formula	system	theory	remark	result
H-terminated Si(100)-(2×1) (one H per dimer atom)	etch step (*O)2(*SiH)SiH + F2(g) → (*O)(*SiH)SiHF + *OF (F2 breaking the Si-O back bond; O inserted in two of its back bonds), 1.18 nm² cell	r²SCAN+rVV10	its k-points omit Γ, so the gap may be too wide	vacuum-aligned HOMO level of the starting slab -5.26 eV; lowest unoccupied level of the slab relative to the vacuum level before reaction -3.48 eV; vacuum-referenced energy of the slab's highest occupied state after reaction and desorption of any volatile product -5.55 eV; position of the slab's lowest empty electronic level after the step and loss of any gaseous product (vacuum level set to zero) -3.99 eV
hydroxylated α-quartz SiO2(0001) (9.7 geminal silanols/nm²)	etch step (*O)SiCl3 + HF(g) → *OH + SiCl3F(g) (HF breaking the last Si-O back bond; once the site has reacted with 1 HCl), 1.44 nm² cell	r²SCAN+rVV10	-	vacuum-referenced energy of the slab's highest occupied state after reaction and desorption of any volatile product -8.14 eV; position of the slab's lowest empty electronic level after the step and loss of any gaseous product (vacuum level set to zero) -1.89 eV; outward surface dipole change per cell from before to after the step, with any gas-phase product removed -0.12 e Å